* AlCuCoRu (P4mm, No. 99): PET-OMat-S (machine-learned potential) compression modulus 174 GPa